formula & symmetry & theory & BaCaTe$_2$–PbCaTe$_2$ mixing energy (P4/mmm endmembers as reference) [meV/atom] \\
\hline
BaPbCa$_2$Te$_4$ & #123 & DFT-r2SCAN & 18.06 \\